## MnLi4Si2O7 (space group Cc, #9)
r²SCAN+U shifted to the HSE06 gap results
onset of direct absorption at 1 per μm: 5.53 eV
calculated onset above band gap: 0.47 eV
onset of direct absorption at 10 per μm: 7.56 eV
direct absorption at 589 nm: 0.00 per μm
efficiency of an ideal solar cell 0.5 μm thick by direct absorption: 0.0 %